Simulation summary

Task: estimate the rev-vdW-DF2 result for a single Nb_Si defect 5.3 Å beneath the Si-terminated ZrSi2(021) surface (cell axes ordered c < a < b, Nb displaced from the lattice site after relaxation) (remark: this method missed its lab check on pure metals).
Answer: Nb-for-Si substitution energy vs. solid niobium and silicon 2.57 eV

Q: What does BEEF-vdW on rescaled rev-vdW-DF2 geometries give for Sc-doped stepped Mo(321) (one substitutional dopant in the top plane) (remark: the same calculation in rev-vdW-DF2 missed its lab check on pure metals)?
A: The Sc-for-Mo substitution energy vs. solid scandium and molybdenum is -1.25 eV and the ΔE_seg (this site minus the equivalent site at 4.0 Å depth) is -1.11 eV.

Q: What does r2SCAN+rVV10 on rescaled rev-vdW-DF2 geometries give for Ir substituting for one Ti atom at a depth of 5.1 Å in Si/Ti-terminated Ti5Si3(0001) (remark: the same calculation in rev-vdW-DF2 missed its lab check on pure metals; the slab may have a lower magnetic state)?
A: The Ir-for-Ti substitution energy vs. solid iridium and titanium is 0.46 eV.

Q: What does BEEF-vdW on rescaled rev-vdW-DF2 geometries give for a single Rh dopant replacing a host atom 2.3 Å under the Ru(10-11) surface (remark: the same calculation in rev-vdW-DF2 missed its lab check on pure metals)?
A: The Rh-for-Ru substitution energy vs. solid rhodium and ruthenium is 0.15 eV and the ΔE_seg (this site minus the equivalent site at 4.4 Å depth) is 0.16 eV.